At the r2SCAN level, Fe5SbAs3 (space group Imm2) shows a mean As–neighbor distance (7 nearest neighbors) of 2.585 angstrom.